First-principles data

solid MgNb2(C2H6O)2(OEt)12 (C2H6O has SMILES CCO), molecular crystal, s.g. P$\bar{1}$, 1 formula unit per primitive cell, crystallographic disorder resolved into an ordered model / rev-vdW-DF2 (remark: this method missed its lab check on differences between like compounds; this functional's sublimation energies depend on the pseudopotentials) / ΔH$_{sub}$(298 K) 173.8 kJ mol⁻¹
solid Pt(C8H5F3NO)2 (C8H5F3NO has SMILES [O-]C(=Cc1ccccn1)C(F)(F)F), molecular crystal in the P$\bar{1}$ structure, primitive cell of 2 formula units / PBE0-D4//rev-vdW-DF2 (remark: the same calculation in rev-vdW-DF2 missed its lab check on differences between like compounds) / ΔH$_{sub}$(298 K) 136.8 kJ mol⁻¹